crystal, symmetry, functional, hole conductivity effective mass (directional harmonic mean) [m0]
ordered Sn0.25Si0.75O2, C2/m, TASK, 1.317